{"formula": "ordered Mg0.125Zn0.875Se", "sg": "F-43m, No. 216", "case": "substitutional Ga on the Zn site, ordered-alloy host, Wyckoff position 24g, coordinated by 4 Se atoms (mean bond length 2.46 Å)", "xc": "DFT (r2SCAN)", "Bader charge of the Ga atom (defect charge +1) [e]": 1.12}
{"formula": "clean (110) surface of AlSb", "case": "neutral Ga atom on Al's site, cell cross-section 1.61 nm² parallel to the surface", "xc": "r²SCAN+rVV10", "Bader charge of the Ga atom (in the top atomic layer) [e]": 0.36, "Bader charge of the Ga atom (in the second atomic layer) [e]": 0.38, "Bader charge of the Ga atom (in the third atomic layer) [e]": 0.39, "Bader charge of the Ga atom (in the fourth atomic layer) [e]": 0.41, "Bader charge of the Ga atom (in the sixth atomic layer) [e]": 0.41}